Calculated properties

According to optB88-vdW//rev-vdW-DF2, CH3N(CH3)CH2C(CH3)O* on Al/Ni-terminated NiAl(110) precovered with 6.4 O*/nm² (in-plane cell area 0.94 nm²) (remark: the same calculation in rev-vdW-DF2 missed its lab check on clean surfaces; the surface itself rearranges; the layer rearranges into a higher form than its reference, and a lower one may exist; the search may have missed a lower arrangement of the layer) has an adsorbate binding energy (negative = attractive) of -2.27 eV and an adsorption energy difference from the bare surface (positive if weaker) of -0.57 eV.

At the rev-vdW-DF2 level, CH3CHCH2* → CH3CHCH* + H* on Si/Ti-terminated Ti5Si3(0001) (remark: this method missed its lab check; the program warned about an electronic state) shows an Ea from the adsorbed reactant of 0.65 eV and an apparent activation barrier, referenced to the gas-phase reactant of -1.21 eV.

According to RPBE on rescaled r2SCAN geometries, a free-standing 0.59 nm diameter [100] nanowire of ZrSi2 [Cmcm] (wire stoichiometry Zr2Si4, 6 atoms in the 1D unit cell) (remark: this method missed its lab check on elements' work functions) has a WF of 3.70 eV.

At the HSE06 level, a pair made of a Mg-for-Ga substitution and an O-for-P substitution in GaP (charge -1, spin 1/2, about Cs symmetry, nucleus: P with 4 Ga at 2.35 to 2.36 Å, 5.95 Å from the atom with the most spin, mean of 2 alike) (remark: the isotropic part lacks core polarization) shows a ³¹P A-tensor principal component of least magnitude of 57.7 MHz, an intermediate-magnitude principal value of the ³¹P hyperfine tensor of 59.0 MHz and a largest-magnitude eigenvalue of A(³¹P) of 75.2 MHz.

According to LAK on r2SCAN geometries, GaSb:Ge (F-43m, [Ge] = 1.1×10²¹ cm⁻³, 6.25% of the Ga sublattice) (periodic doping, neutral charge state, lattice vectors held at pristine r2SCAN+rVV10 values, SOC off) (remark: not checked against measurements; the Fermi level is uncertain; the sampled k-points may miss some valleys) has a Fermi level relative to the conduction band minimum of 0.596 eV.

At the r2SCAN-D4/SMD//B3LYP-D4 level, the aqueous reaction Sc(OH)2(H2O)-OSi(OH)3 + F⁻ (Sc–O cleavage, Sc silicate cluster model) (3 additional explicit waters, etchant concentration 1 mol/L, via initial coordination of the entering group to the metal) (remark: this method missed its lab check; the metal has fewer neighbors than in many solids, so may react far more easily than its film; the metal may hold too few waters; ωB97M-V's barriers on metals are below measured ones; forms with a further bridge, which can be much lower, were left out) shows a ΔG‡ at 25 °C (maximum rise in G from the reactants or any prior minimum) of 37.9 kJ mol⁻¹ and a log₁₀(k_TST/s⁻¹) per bond (25 °C, [etchant] = 1 M) of 6.2.

According to r2SCAN+rVV10, anatase TiO2:Sc,Cl (1 Sc replacing Ti, 1 Cl replacing O, 16-formula-unit cell) (most stable configuration found, stress-free, Pm symmetry) (remark: not checked against measurements) has a shortest lattice parameter of 3.785 Å, a length of the second-longest cell vector of 3.835 Å, a maximum lattice parameter of 9.608 Å, a unit-cell volume per formula unit (V/Z) of 34.86 Å³ and a maximum displacement d_max from ideal sites of 0.89 Å.

According to rev-vdW-DF2//r2SCAN+rVV10, the reaction F* + BF2* → BF3 (ligand's removal by a reducing agent's fragment; following BF3 → BF2* + F*; the grafted B is bonded to two Co of the surface) on clean Co(0001) (A = 0.84 nm² per surface cell) (remark: not checked against measurements) has a reaction barrier of 0.41 eV and an Eb,rev referenced to the adsorbed products of 0.86 eV.

According to r2SCAN, the recoil ejection of F from the surface of H-covered Si(111) (one H on each first-layer Si) after incorporating 5.2 HF units per nm² of surface (outward normal impulse on an outermost fluorine atom bound to 1 surface silicon atom, 1.15 nm² simulation cell at 0 K) has a F–Si internuclear separation for the bond holding it to the surface before the recoil is applied of 1.58 Å and a pre-kick Bader charge of the kicked F of -0.83 e.

According to LAK on r2SCAN geometries, an O atom (neighbours Ga at 1.87 Å (which has 3 O), Zn at 1.92 Å (4 O), Zn at 2.02 Å (4 O), Zn at 2.17 Å (5 O); 3.15 Å from the defect) at an O vacancy holding one H (charge 0; as H on metal; the missing O was bonded to 2 Ga and 1 Zn; nearest metals Ga at 1.7 Å, Ga at 2.0 Å, Zn at 2.1 Å, Zn at 2.5 Å and Zn at 3.4 Å) in amorphous GaZnO_x (Ga/Zn = 1/2) (remark: not checked against measurements; a learned potential made the glass; this form is never the stable one in HSE06) has a ¹⁷O isotropic hfcc of -45.8 MHz, an oxygen-17 principal hyperfine parameter A of smallest magnitude of -37.1 MHz, a principal value of A(¹⁷O) with the second-largest magnitude of -37.2 MHz and a largest-magnitude principal value of the ¹⁷O hyperfine tensor of -63.1 MHz.

According to r2SCAN, an In atom (bonded to 5 O; 2.61 Å from the defect) at interstitial H (charge -1; as a hydroxyl; nearest metals In at 2.5 Å, In at 2.5 Å, In at 2.6 Å, In at 2.9 Å and In at 2.9 Å) in amorphous InZnO_x (In/Zn = 5/1) (remark: not checked against measurements; a learned potential made the glass; the structure isn't a minimum in HSE06; it may ionize in a larger cell; metals trap two of the electrons, and in HSE06 such forms are almost never as stable as charge +1; includes a lasting rearrangement of the glass; without the cell's charged background, about 0.2 eV higher per unit of positive charge; with the core hole its sign may differ) has an initial-state indium 1s core-electron binding energy minus its mean value in the film without defects of 0.35 eV and a change in the atom's initial-state In 1s binding energy on introducing the defect of -0.06 eV.

At the HSE06 ΔSCF on r2SCAN geometries level, an O atom (neighbours Ga at 1.85 Å (which has 5 O), In at 2.09 Å (4 O), In at 2.12 Å (6 O); 3.87 Å from the defect) at interstitial H (charge -1; as H on metal; nearest metals Ga at 1.6 Å, In at 2.0 Å, Zn at 3.0 Å, Ga at 3.1 Å and In at 3.5 Å) in amorphous In-Ga-Zn oxide (In:Ga:Zn = 2:3:1) (remark: not checked against measurements; a learned potential made the glass; usually not the lowest form at this charge; includes a lasting rearrangement of the glass; without the cell's charged background, about 0.2 eV higher per unit of positive charge) shows a ΔEB(O 1s) with respect to the pristine-film O average of -0.68 eV.

At the r2SCAN on r2SCAN+rVV10 geometries level, a C atom (bonded to 3 H and Si; one of 2 alike) of intact adsorbed SiMe2(NMe2)2 on fluorinated m-HfO2(001) with 7.6 bridging F/nm² (surface coverage 0.95 nm⁻²) (remark: one of several forms of this termination; the surface is metastable, as it has a lower form) shows a ground-state Bader charge of C of -0.74 e, a C Bader charge (core-hole state, incl. hole charge) of -1.40 e, an extra electrons in the adsorbate's Bader volumes with the core hole relative to the ground state (overestimate of charge transfer) of 0.09 and a range of initial-state C 1s core-level shifts among like atoms (max − min) of 0.14 eV.

According to scalar-relativistic r2SCAN, a single gas-phase pair of neutral Lu and Re atoms (zero of energy at infinitely separated atoms, lowest electronic state obtained) (remark: not checked against measurements) has an interaction energy ΔE_int at 0.9 Å of 435.5 eV and an interaction energy ΔE_int at 1 Å of 255.6 eV.

At the r2SCAN level, an O atom (bonded to 1 In and 2 Ga; 3.63 Å from the defect) at an O vacancy holding one H (charge -1; as H on metal; the missing O was bonded to 1 In and 2 Ga; nearest metals Ga at 1.7 Å, In at 2.0 Å, Ga at 3.0 Å, Ga at 3.5 Å and Ga at 3.5 Å) in amorphous In-Ga oxide (In:Ga = 1:1) (remark: such values missed their lab check; a learned potential made the glass; it may ionize in a larger cell; metals trap two of the electrons, and in HSE06 such forms are almost never as stable as charge +1; includes a lasting rearrangement of the glass) shows an oxygen-17 quadrupolar coupling C_Q of 4.44 MHz and an asymmetry parameter η of the electric field gradient tensor of 0.81.

At the r2SCAN+rVV10 on r2SCAN geometries level, the recoil ejection of CuI from the surface of clean Cu(111) + 4.6 I/nm² (kick along the outward normal to the group CuI as a whole with ligands that it shared with its neighbours, which has 9 Cu-Cu and 2 I-Cu bonds to the surface and whose Cu lies 2.22 Å below the highest atom, 0.66 nm² cell at 0 K) (remark: the same calculation in r2SCAN missed its lab check on differences between elements' cohesive energies) shows an energy to remove a neutral CuI fragment to infinity without any relaxation of 5.27 eV.

According to DD-r2SCAN, a pair made of a substitutional Ge atom and a substitutional N atom in C [Fd-3m] (minimum-energy configuration at every charge state) has a transition level ε(+/0) measured from the VBM of 3.64 eV, a ∂(ε(+1/0) − E_VBM)/∂P of 12 meV/GPa and a d(EC − ET)/dp, +1/0 level of -6 meV/GPa.

According to HISS, a Te-for-O substitution in alpha-Al2O3 (overall spin moment 1 μB when the defect charge is +3, 0 μB when it is +2, metastable arrangement when it is +2) (remark: one charge is never the lowest (negative U); such values missed their lab check) has an E_rel (q = +3, from the q = +2 geometry) of 1.66 eV, a HR factor, q = +3, starting at the q = +2 geometry of 40, an effective mode energy in charge state +3, one-dimensional +3/+2 configuration coordinate of 35 meV, an E_rel (q = +2, from the q = +3 geometry) of 1.67 eV, a HR factor, q = +2, starting at the q = +3 geometry of 45 and an effective mode energy in charge state +2, one-dimensional +3/+2 configuration coordinate of 30 meV.

According to PBEsol + Kubo-Greenwood, randomly placed Si vacancies in VSi2 [P6_222] (12.2 per 100 lattice sites, i.e. 18% of the Si sublattice, ferromagnetic initialization, static lattice, directionally averaged, two-current model) (remark: spin mixing could raise it; the host has few or slow carriers, so it may be off severalfold; the lattice partly rebuilt itself on relaxing; a cell changed shape, which a film might not allow) has a residual resistivity ρ0 of 205 micro-ohm cm and a concentration-normalised residual resistivity of the defects of 17 μΩ cm per % of sites.

At the r2SCAN+rVV10 level, a slab of hexagonal wurtzite Zn0.67Mg0.33O(0001) in contact on both sides with the (0001) surface of short-circuited titanium electrodes (8-cation-plane film with zigzag chains of the minority cation, hcp Ti strained to the film lattice, single domain, counting planes from the interface P is directed away from) (remark: not checked against measurements; an electrode reconstructed; an interface reacted) shows an out-of-plane polar cation–anion displacement δz in cation plane 1 of 2.50 Å, an out-of-plane polar cation–anion displacement δz in cation plane 2 of 0.61 Å, an out-of-plane polar cation–anion displacement δz in cation plane 3 of 0.62 Å, an out-of-plane polar cation–anion displacement δz in cation plane 4 of 0.62 Å, an out-of-plane polar cation–anion displacement δz in cation plane 5 of 0.61 Å and an out-of-plane polar cation–anion displacement δz in cation plane 6 of 0.61 Å.

According to r2SCAN+rVV10, the band of the O-H stretch of OH bonded to Ga and W (one mode per cell) at the reacting site after the step O-WF5* + H2O → O-WF4(OH)* + HF (earlier: WF6 binds at O-H and loses F as HF) on a-InGaZnO4 surface at a coverage of 6.9 OH/nm² (in-plane cell area of 1.2 nm²) (remark: one small patch, and a learned potential made the glass; the product may have lower forms) has a mean length of the bonds involved in the stretch of 0.963 Å and a longitudinal Cartesian force constant between the bonded atoms of 49.2 eV/Å².

At the PBEsol ΔSCF on HSE06+D3(BJ) geometries level, a Mo atom (bonded to 5 S at 2.35 to 2.39 Å; 2.3 Å from the defect's centre; 3.0 Å into the monolayer MoS2 from the other interface) at an S vacancy (charge 0; 1.5 Å into the monolayer MoS2 from the interface) in a stack of amorphous SiO2 on single-layer MoS2 (remark: atoms' shifts narrowly missed their lab check; one small model of the interface; includes a wider rearrangement of the stack; atoms move off their sites) shows a defect-induced shift in the Mo 3d binding energy of the same atom of -0.12 eV, a Mo 3d ΔBE, initial-state part (with defect minus without, same atom) of -0.04 eV and a ΔEB^final(Mo 3d), screening term only, vs. the same atom without the defect of -0.08 eV.

At the r2SCAN+rVV10 level, one Kr atom in amorphous La2Si2O7 (at one cell's lowest site, centred 2.86 Å from the nearest atom of the undisturbed glass, closest contact Kr to O 3.01 Å, at rest) (remark: a learned potential made the glass) shows a rigid-host harmonic ω_max of the guest of 110 cm^-1, a 2nd highest harmonic frequency from the guest-only partial Hessian of 100 cm^-1 and a 3rd highest harmonic vibrational wavenumber of the guest in the rigid glass of 80 cm^-1.

At the ωB97M-V/SMD//B3LYP-D4 level, OH⁻ attack on a SiF3-OSiH3 cluster representing SiO2 with Si–O bond rupture in aqueous medium (microsolvated by 6 extra waters, 1 mol/L etchant, associative route) (remark: this method missed its lab check; the change with temperature is unreliable) shows a ΔG‡ at 80 °C (maximum rise in G from the reactants or any prior minimum) of 54.2 kJ mol⁻¹ and a log₁₀(k_TST/s⁻¹) per bond (80 °C, [etchant] = 1 M) of 4.8.